[HSE06-D3(BJ)//r²SCAN+rVV10] CdF2(111), reaction Cd(HCOO)* + F* + HCOOH(g) → Cd(HCOO)2* + HF(g) at a top Cd atom (originally bonded to 7 F), 1.50 nm² cell (remark: not checked against measurements; a state may be metastable): ligand-uptake reaction energy = -0.31 eV
[DFT (r2SCAN)] Mg segregated at the Σ5 (310)[001] symmetric tilt grain boundary in bcc W, one segregated atom for every 0.79 nm² of boundary (remark: not checked against measurements): E_seg^FS (substitutional site in bulk W → most stable site on either fracture surface, negative = bound) = -2.86 eV
[B3LYP-D4/C-PCM] first intermediate in the cleavage of the Mo–O bond of the MoO3 cluster model MoO2(OH)-OMoO2OH by HF2⁻ in water, 2 further explicit waters, etchant at 1 mol/L, a path on which the metal first binds the new group; at this point: with the bond whole and a new group other than water on the metal: length of the Mo–O bond to the leaving group = 1.911 angstrom, length of the new Mo-F bond = 1.931 angstrom, angle between the newly formed bond and the leaving-group bond = 151 °
[harmonic transition-state theory on optB88-vdW//rev-vdW-DF2] the reaction Al(CH3CH(CH2)CH3)2(CH3)* → Al(CH3CH(CH2)CH3)(CH3)* + CH3CH(CH2)CH3* on Al-terminated D023-ZrAl3(110) (remark: the same calculation in rev-vdW-DF2 missed its lab check on barriers; no saddle, as the path falls straight to the products): decadic logarithm of the forward rate coefficient in s⁻¹ at 200 °C = 12.1, decadic logarithm of the forward rate coefficient in s⁻¹ at 300 °C = 12.3, decadic logarithm of the forward rate coefficient in s⁻¹ at 400 °C = 12.4, log10 of the site-normalized backward rate constant in s⁻¹ at unit coverages, 300 °C = 10.1, common logarithm of the reaction probability per molecule striking the surface from the gas at 300 °C = 0.0